DFT results

At the r2SCAN+rVV10 level, a free-standing (111) film of 5 cation layers cut from rhombohedral (R3) HfO2 (indexed on a 5.1 × 5.1 × 5.1 Å cell, with 1 × (OH⁻ added on the positive face and H⁺ added on the negative face) per 44 Å² cell, faces named by its polarization as cut) (remark: not checked against measurements; the film left that phase as it relaxed, and what it became depends on the search) shows an average bond length in cation layer 1 from the positive polar surface of 2.126 Å, an average bond length in cation layer 2 from the positive polar surface of 2.123 Å, an average bond length in cation layer 3 from the positive polar surface of 2.124 Å, an average bond length in cation layer 4 from the positive polar surface of 2.123 Å and an average bond length in cation layer 5 from the positive polar surface of 2.104 Å.
According to r2SCAN+rVV10, a freestanding (001)-oriented Hf0.5Zr0.5O2 thin film 6 cation layers thick, cut from the ferroelectric orthorhombic Pca2_1 phase (polar axis c, Hf and Zr in alternate planes, with 1 × (Cl⁻ added on the positive face and H⁺ added on the negative face) per 26 Å² cell) (remark: not checked against measurements) has an average bond length in cation layer 1 from the positive polar surface of 2.101 Å, an average bond length in cation layer 2 from the positive polar surface of 2.153 Å, an average bond length in cation layer 3 from the positive polar surface of 2.141 Å, an average bond length in cation layer 4 from the positive polar surface of 2.141 Å, an average bond length in cation layer 5 from the positive polar surface of 2.140 Å and an average bond length in cation layer 6 from the positive polar surface of 2.100 Å.
According to r2SCAN+rVV10, a free-standing (011) film of 8 cation layers cut from polar orthorhombic (Pca21) ZrO2 (polar axis c, with 1 × (O replaced by 2 Cl) on each face per 38 Å² cell, faces named by its polarization as cut) (remark: not checked against measurements; the film left that phase as it relaxed, and what it became depends on the search) has an average bond length in cation layer 1 from the positive polar surface of 2.165 Å, an average bond length in cation layer 2 from the positive polar surface of 2.179 Å, an average bond length in cation layer 3 from the positive polar surface of 2.151 Å, an average bond length in cation layer 4 from the positive polar surface of 2.150 Å, an average bond length in cation layer 5 from the positive polar surface of 2.150 Å and an average bond length in cation layer 6 from the positive polar surface of 2.151 Å.